Computed values

clean Cu(111), RuO4 adsorbed on a full inhibitor layer of 1-octanethiol (bound by OctSH → C8H17S* + ½ H2; 6.1 per nm²), less one molecule per cell,, cell footprint 1.48 nm²; transition-state theory on optB88-vdW//r2SCAN+rVV10 (remark: not checked against measurements; with estimated vibrations); Arrhenius Ea for molecular desorption at 250 °C 2.64 eV; lg(k_des/s⁻¹), molecular desorption, T = 150 °C -14.4; lg(k_des/s⁻¹), molecular desorption, T = 250 °C -8.4; lg(k_des/s⁻¹), molecular desorption, T = 350 °C -4.3